| Formula | Symmetry | Method | Result |
|---|---|---|---|
| defect chalcopyrite Ga₂ZnS₄ | - | DFT-r2SCAN | V/N 21.0 Å^3/atom |
| VPrO₃ | Pnma, #62 | r2SCAN+rVV10 | E_f -3.28 eV per atom |
| CaAg2 | P63/mmc | DFT-r2SCAN | magnetic moment per atom 0.00 μB/atom |
| AlPd₄Si | Pmc2₁, #26 | DFT-r2SCAN | density ρ 9.30 g/cm³; decomposition energy (negative if stable) 1 meV/atom; energy of cohesion 4.87 eV per atom; Fermi-level density of states 0.21 per eV per atom |